Computed values

* monoclinic LaAl3O6 in C2/c, No. 15, Si replacing Al (Si(Al)): the study of a defect in HSE06 (with r2SCAN's lattice and size correction) HSE06 defect acceptor level above the VBM 4.65 eV, distance of the deepest charge transition level from the closer band edge, calculated with HSE06 1.06 eV, HSE06 donor transition level of the dopant below the conduction-band minimum 1.06 eV
* 2H-WS2 in P63/mmc, interstitial H: the study of a defect in HSE06 (with r2SCAN+rVV10's lattice and size correction) HSE06 defect acceptor level above the VBM 1.27 eV, distance of the deepest charge transition level from the closer band edge, calculated with HSE06 0.50 eV, interstitial H donor level below the CBM (HSE06) 0.50 eV, HSE06 defect formation energy of interstitial hydrogen in the +1 charge state (Fermi level at the VBM, H2 gas reservoir) 1.56 eV
* tetragonal Al2BiAs in I-42d, No. 122, Mg replacing Al (Mg(Al)): a hydrogen-like model (on r2SCAN's band mass) (remark: a hydrogen-like estimate) HSE06 defect acceptor level above the VBM 0.03 eV, distance of the deepest charge transition level from the closer band edge, calculated with HSE06 0.03 eV
* 2H-WSe2, S replacing W (S(W)): the study of a defect in HSE06 (with r2SCAN+rVV10's lattice and size correction) HSE06 defect acceptor level above the VBM 0.93 eV, distance of the deepest charge transition level from the closer band edge, calculated with HSE06 0.59 eV
* monoclinic Na2CN2 in C2/m, No. 12, O replacing N (O(N)): the study of a defect in HSE06 (with r2SCAN+rVV10's lattice and size correction) HSE06 defect acceptor level above the VBM 3.68 eV, distance of the deepest charge transition level from the closer band edge, calculated with HSE06 1.62 eV, HSE06 donor transition level of the dopant below the conduction-band minimum 1.62 eV
* AgCuCdSiTe4 in I-4, Cr on Si's site: the study of a defect in HSE06 (with r2SCAN+rVV10's lattice and size correction) HSE06 defect acceptor level above the VBM 0.50 eV, distance of the deepest charge transition level from the closer band edge, calculated with HSE06 0.50 eV
* Ag2ZnIn2S5 in Cm, Na on Zn's site: the study of a defect in HSE06 (in r2SCAN's lattice) HSE06 defect acceptor level above the VBM 0.36 eV, distance of the deepest charge transition level from the closer band edge, calculated with HSE06 0.36 eV
* cubic ZnBe3Te4 in P-43m, No. 215, Br replacing Te (Br(Te)): the study of a defect in HSE06 (with r2SCAN's lattice and size correction) HSE06 defect acceptor level above the VBM 1.98 eV, distance of the deepest charge transition level from the closer band edge, calculated with HSE06 0.71 eV, EC − ED for Br (HSE06) 0.71 eV